r2SCAN+D3(BJ) gives a 2D form of ordered GaSe0.5S0.5 an enthalpy of formation of -0.70 eV per atom.

GGA-PBE gives AgCuCl2 in P3m1 (ε_biax = +2.4% in the (0001) plane) a m_e* of 0.21 m_e.